DFT results

* theta-Al2O3 (C2/m), vacancy of Al next to a vacancy of O, charge -2, spin 1/2, on the Al site with 4 O at a mean 1.77 Å and the O site with 3 Al at a mean 1.83 Å, about Cs symmetry, nucleus: Al with 4 O at 1.75 to 1.81 Å, 3.29 Å from the atom with the most spin: DD-PBE0 on HSE06 geometries ²⁷Al quadrupolar coupling constant 6.28 MHz, Voronoi spin population of the atom 0.008 electrons
* AlN (aluminum nitride), nitrogen antisite on the aluminum site ($\mathrm{N_{Al}}$), charge +3, spin 1/2, about Cs symmetry, nucleus: Al with 4 N at 1.88 to 1.90 Å, 4.6 Å from the atom with the most spin, mean of 2 alike: r2SCAN on HSE06 geometries ²⁷Al quadrupolar coupling constant 1.96 MHz, Voronoi spin population of the atom 0.005 electrons